Calculated properties

Q: What does TASK give for monoclinic LuSbO4 (P21/c)?
A: The calculated TASK lowest direct band gap minus fundamental band gap is 0.06 eV.

Q: What does TASK give for monoclinic Rb2GeS3 (C2/m)?
A: The calculated TASK lowest direct band gap minus fundamental band gap is 0.06 eV.

Q: What does TASK give for zircon-type lutetium arsenate?
A: The calculated TASK lowest direct band gap minus fundamental band gap is 0.03 eV.

Q: What does TASK give for monoclinic CsNbP2O8 (C2/m)?
A: The calculated TASK lowest direct band gap minus fundamental band gap is 0.08 eV.